Simulation summary

[DD-PBE0 on HSE06 geometries] m-HfO2, W-C pair (WHf–CO), charge +1, spin 1/2, on the O site with 4 Hf at a mean 2.20 Å, about C1 symmetry, nucleus: Hf with 6 O at 2.03 to 2.23 Å and 1 C at 2.44 Å, 2.44 Å from the atom with the most spin (remark: hardly checked against measurements for such a metal; this charge is never the stable one; the isotropic part lacks core polarization): ¹⁷⁷Hf Fermi contact hyperfine interaction = 39.0 MHz, ¹⁷⁷Hf anisotropic hyperfine parameter b (A∥ = a + 2b) = 8.12 MHz